Computed values

Within r2SCAN, an O atom (bonded to 3 In and 1 Zn; to 2 In, 1 Ga and 1 Zn without the defect; 2.34 Å from the defect) at an O vacancy (charge +2; the missing O was bonded to 2 In and 1 Zn; nearest metals In at 2.0 Å, In at 2.1 Å, Zn at 2.8 Å, Zn at 3.5 Å and Ga at 3.6 Å) in non-crystalline InGaZnO<sub>4</sub> (remark: such values missed their lab check; a learned potential made the glass; includes a lasting rearrangement of the glass; the sign means little, as η is near 1) is found to have a quadrupole coupling C_Q of ¹⁷O of -5.51 MHz and a field-gradient asymmetry η of 0.90.